Calculated properties

formula  space group  functional  formation energy [eV atom⁻¹]
V5CrSi2  P-4m2  SevenNet-0 (machine-learned potential)  -0.48
InN6Si2YZn2  P1  GGA-PBEsol  -0.87